DFT (PBEsol) run on Pt3NiO8 (space group R-3m), sheet, 1 layer (remark: doubtful: it includes the strain energy of another functional's geometry) finished: E_form = -0.57 eV atom⁻¹
HSE06 hybrid DFT run on Pd₃Co₄FeB₈ (space group P1) finished: E_form = 0.05 eV atom⁻¹
SevenNet-l3i5 (machine-learned potential) run on B19 RhMo finished: E_form = -0.23 eV atom⁻¹
DFT (PBEsol) run on ordered InP₀.₅As₀.₅ (space group Pmn2₁) finished: E_form = -0.20 eV atom⁻¹
optB86b-vdW run on Pd₆TiHf₂Mg₃ (space group Cmmm) (remark: doubtful: it includes the strain energy of another functional's geometry) finished: E_form = -0.67 eV atom⁻¹
DFT (PBEsol) run on AuCu₃Ba₂P₈ (space group C2) finished: E_form = -0.35 eV atom⁻¹
TM run on PdMgCa (space group Pnma) (remark: doubtful: it includes the strain energy of another functional's geometry) finished: E_form = -0.48 eV atom⁻¹
rev-vdW-DF2 run on Sn₂Te₃ (space group Pnma), freestanding sheet, 1 layer finished: E_form = -0.05 eV atom⁻¹